Computed values

Calculations on Hf2Au3(101) in P4/nmm, #129 (10.2 Å thin film) with DFT-HSE06 (remark: doubtful: it includes the strain energy of another functional's geometry) yield a γ_surf of 2.04 J m⁻². Calculations on In2BiSe in C2/m, #12 with DFT (LDA) yield a density of states within about 0.4 eV of the Fermi energy of 0.351 states/eV per atom.